1. α-cristobalite SiO2 (101) with silanol number αOH = 4.9 nm⁻² (single silanols), surface O atom (bonded to H and Si, and to Ga of the adsorbate; donating an H bond to O; 0.1 Å below the adsorbate-free surface's top heavy atom) beside the adsorbed product of the step O-H* + GaMe3 → O-GaMe2* + CH4, surface concentration Γ = 0.61 nm⁻²: PBEsol ΔSCF on r2SCAN+rVV10 geometries (remark: its lab check passed, but had no case like this; the product may have lower forms) core-level O 1s binding energy (from the vacuum level of the adsorbate-free surface, calibrated to one measured line) 539.06 eV, core-level O 1s binding-energy shift (relative to the substrate's own line) 1.11 eV
2. amorphous HfO2 with a surface OH density of 6.7 nm⁻², surface O atom (bonded to 2 H and Hf; donating an H bond to Cl, donating an H bond to O; 1.2 Å below the adsorbate-free surface's top heavy atom) beside intact adsorbed AlCl3, surface concentration Γ = 0.84 nm⁻²: HSE06 ΔSCF on r2SCAN+rVV10 geometries (remark: its lab check passed, but had no case like this; one small patch, and a learned potential made the glass; a bond of the surface opens) core-level O 1s binding energy (from the vacuum level of the adsorbate-free surface, calibrated to one measured line) 537.69 eV, core-level O 1s binding-energy shift (relative to the substrate's own line) 3.34 eV